Crystal  Space group  System  Functional  Remark  Result
C substitutional at the S site of freestanding single-layer GaS  -  -  HSE06  a lower bound, as the guest's own compounds aren't counted; not checked against measurements  charge-neutral formation energy, Ga-rich limit, C from graphite 2.93 eV; charge-neutral formation energy, S-rich limit, C from graphite 4.48 eV
acac* + N2H4* → Hacac* + NH2NH* on Ni(111)  -  Hacac: acetylacetone (enol), acac: acetylacetonate  harmonic transition-state theory on r²SCAN+rVV10//rev-vdW-DF2  the same calculation in rev-vdW-DF2 missed its lab check on barriers  log10(k_f/s⁻¹) at 200 °C, per site at unit coverages 7.2; log10(k_f/s⁻¹) at 300 °C, per site at unit coverages 8.1; log10(k_f/s⁻¹) at 400 °C, per site at unit coverages 8.7; log10(k_rev/s⁻¹) at 300 °C, per site at unit coverages 8.6
Lu3Ge4  Cmcm  r2SCAN structure, axes a < b < c  HSE06  -  v_F (Fermi-surface average) 7.04 ×10⁵ m/s
2H-WSe2  P63/mmc  vacancy-O pair (VW–OSe), 2H polytype, at the measured lattice, charge -2, atom: O with 2 W at 1.95 to 1.97 Å, part of the defect  r2SCAN  the ground state's spin is unsure  QTAIM atomic charge of O in the ground state -1.02 e
TaSi2  P6222  Li migration by the vacancy mechanism, on Si's site, paired with a vacancy of Si  RPBE on r²SCAN geometries  the same calculation in r2SCAN missed its lab check; a lower, disordered structure isn't counted  diffusion activation energy at constant vacancy concentration 0.76 eV
GaAs  F-43m  substitutional Ge on the As site at the (111) intrinsic stacking fault, charge -1, relative to its site in the bulk on the polar fault's lower-energy side  r²SCAN (VASP)  not checked against measurements; uncertain by about 0.005 eV from the potential step across the fault  E_site (hexagonal stacking, 0.4 Å from the fault midplane toward the anion face) 0.020 eV; site energy at 2.9 Å from the fault center toward the cation face (hexagonal stacking) 0.013 eV; site energy E_site in cubic (ABC) stacking at a distance of 3.7 Å from the central plane of the fault in the anion-face direction 0.008 eV; site energy E_site in cubic (ABC) stacking at a distance of 10.2 Å from the central plane of the fault in the anion-face direction 0.000 eV
slab model of the orthorhombic Pca21 ZrO2 (001) surface (free-standing, 6 cation layers)  -  polar axis c, with 1 × (O replaced by N on the positive face and H⁺ added on the negative face) per 27 Å² cell  r²SCAN+rVV10  not checked against measurements  mean QTAIM charge of the cations in cation plane 1 from the surface at the positive end of the polarization 2.52 e; mean QTAIM charge of the cations in cation plane 2 from the surface at the positive end of the polarization 2.61 e; mean QTAIM charge of the cations in cation plane 3 from the surface at the positive end of the polarization 2.67 e; mean QTAIM charge of the cations in cation plane 4 from the surface at the positive end of the polarization 2.68 e; mean QTAIM charge of the cations in cation plane 5 from the surface at the positive end of the polarization 2.68 e; mean QTAIM charge of the cations in cation plane 6 from the surface at the positive end of the polarization 2.63 e
α-Al2O3  R-3c  Cl substitutional on O (ClO), with the pure elements as reservoirs  rev-vdW-DF2 with HSE06 band edges  not converged with the cell's size; not checked against measurements  energy of defect formation with the Fermi level at the gap centre 6.21 eV; most stable charge state with the Fermi level at midgap 1 e
H-substituted beta-Ga2O3 (C2/m, O-site fraction 1.11%, dopant concentration 6.3×10²⁰ cm⁻³)  -  periodic array of neutral dopants, site beside 3 Ga (1 of them tetrahedral), at the undoped r2SCAN lattice, site symmetry m, no spin-orbit coupling  LAK on r²SCAN geometries  not checked against measurements; another form is close in energy, and other methods may prefer it  number of conduction-band electrons per donor 1
Ga-doped 4H-SiC (P6₃mc, 1.56% of C sites substituted, 7.6×10²⁰ cm⁻³)  -  periodic array of neutral dopants, site beside 4 Si (hexagonal), at the undoped r2SCAN lattice, site symmetry 3m, no spin-orbit coupling  HSE06 on r²SCAN geometries  not checked against measurements; another form is close in energy, and other methods may prefer it  computed mean energy of the lowest minority-spin impurity band in the gap (above the valence band edge) 0.90 eV; computed bottom of the lowest minority-spin impurity band in the gap (above the valence band edge) 0.87 eV; computed top of the lowest minority-spin impurity band in the gap (above the valence band edge) 0.92 eV; degree of occupation of the lowest minority-spin impurity band in the forbidden gap 100 %; share on Ga of the lowest minority-spin impurity band in the gap 30 %; weight of the lowest minority-spin in-gap impurity band on the atoms neighboring Ga 26 %
Si_i (within the layer) in free-standing single-layer MoSi2N4  -  -  rev-vdW-DF2  the same atoms are lower as another defect; not checked against measurements  formation energy when neutral (from diamond-structure Si) 7.48 eV
bare m-HfO2(-111) surface  -  Cl atom (bonded to Zr) of intact adsorbed ZrCl4, coverage 0.76 per nm²  r²SCAN on r²SCAN+rVV10 geometries  partly dissociated, with a bond stretched by over 18%  atoms-in-molecules (AIM) charge on Cl in the ground state -0.61 e; Cl Bader charge (core-hole state, incl. hole charge) 0.10 e; adsorbate Bader electron gain in the core-hole state (overstates charge transfer) 0.26